{"formula": "S2SeZn3", "sg": "P31m, No. 157", "case": "(10-10) surface plane, 11.5 Å film", "xc": "Stillinger-Weber (force field)", "surface formation energy [J m-2]": 1.06}